DFT results

Compound & Symmetry & System & Functional & Remark & Result \\
\hline
MoSi2-type Au$_2$Al & - & +2% equibiaxial strain in (110) & HSE06 & - & density of states within about 0.2 eV of the Fermi energy 0.199 states/eV per atom; mean carrier speed at the Fermi energy 13.34 10⁵ m/s; mean biaxial stress (tension positive) 2.171 GPa \\
RbCsSc2Se4 & P-6m2 & - & GGA-PBEsol & - & computed lowest direct bandgap 1.974 eV \\
Zr$_2$Fe$_2$Al & Immm & ε_[100] = +1.5%, uniaxial & EAM (force field) & without LO-TO splitting & highest Γ-point phonon frequency 347 cm-1 \\
Ru$_2$RhAl$_3$ & Cmmm & - & rSCAN & doubtful: it includes the strain energy of another functional's geometry & formation energy from the elements -0.89 eV/atom \\